First-principles data

formula	space group	case	theory	work function [eV]
Nb-Mo-Ru compound Nb3MoRu	Cmcm, no. 63	(010)-oriented surface, 16.1 Å film	optPBE-vdW	4.20
strontium nickel germanide Sr2NiGe	R3m, no. 160	(11-20)-oriented surface, 8.4 Å film	DFT (r2SCAN)	2.76